tBuCOOH adsorbed on TiN(111), with a full layer of O in the places of the next N, not dissociated, surface concentration 1.08E14 cm-2 by r2SCAN+rVV10 (remark: an idealized termination; at best metastable, as a reacted form is lower in r2SCAN+rVV10; a bond of the surface opens) -> d_min(O_ads-Ti_surf) 1.98 angstrom, H-bond distance (shortest), adsorbate O-H donor, H···O acceptor 1.69 angstrom, largest-magnitude change in C-O bond length on adsorption (signed) -0.066 angstrom, largest-magnitude change in O-H bond length on adsorption (signed) 0.037 angstrom, largest change in d(C–C) from the free to the adsorbed molecule -0.020 angstrom